{"compound": "amorphous gallium-zinc oxide (2:1 Ga:Zn)", "system": "O atom (neighbours Ga at 1.86 Å (which has 4 O), Ga at 1.91 Å (5 O), Ga at 1.98 Å (4 O); 2.23 Å from the defect) at an O vacancy holding one H (charge +1; as H on metal; the missing O was bonded to 3 Ga; nearest metals Ga at 1.8 Å, Ga at 2.0 Å, Ga at 2.3 Å, Zn at 3.2 Å and Ga at 3.3 Å)", "method": "r2SCAN", "remark": "not checked against measurements; a learned potential made the glass; without the cell's charged background, about 0.2 eV higher per unit of positive charge; with the core hole its sign may differ", "initial-state chemical shift of the O 1s binding energy from its mean in the defect-free film [eV]": 0.67, "defect-induced initial-state shift in the O 1s binding energy of the same atom [eV]": 0.80}